Simulation summary

Q: What does DFT-PBE give for Pt2Pd2GeSi3 in Pm?
A: The mean Pd-site bond distance (CN = 10) is 2.708 Å.

Task: estimate the DFT-PBE result for PtNi3Pd2Si2 in Pm.
Answer: volume per atom 12.9 Å^3/atom